At the AM05 level, Te-site S (STe) in trigonal PbGeTeO6 in P312, trigonal (1/6 substitution) (remark: doubtful: it includes the strain energy of another functional's geometry) shows a substitution energy of 1.28 eV.
According to PBEsol, Al-site In (InAl) (next to 1 As and 3 Sb) in trigonal Al4PAsSb2 in P3m1, trigonal (1/36 substitution) has a substitution energy of 0.48 eV.